Calculated properties

Q: What does AM05 give for monoclinic PtRhCo₂V₂ (Pm) (remark: doubtful: it includes the strain energy of another functional's geometry)?
A: The energy of mixing from V2Rh3Pt and V2Co3Pt in the Cmmm structure is 7.827 meV/atom.